Simulation summary

Crystal  Case  Method  Remark  log10(R_Cu(111)/R_SiO<sub>2</sub>) for uptake at 250 °C
clean copper (111) versus OH-terminated amorphous SiO<sub>2</sub> (4.1 OH/nm²)  initial uptake of tetrakis(dimethylamido)hafnium after the inhibitor pivalic acid (100 Pa; a layer with a one-molecule gap in each cell wherever it stays), precursor gas at 10 Pa  transition-state theory on optB88-vdW//r2SCAN+rVV10 (no better than guessing on published processes)  r2SCAN+rVV10 missed its lab check on sticking probabilities; first steps on ideal surfaces, not a film's selectivity; one patch of a glass that a learned potential made; the slab has a lower form; this approach missed its lab check on selectivity; uptake on Cu(111) is rough; uptake on SiO2 is rough  -5.6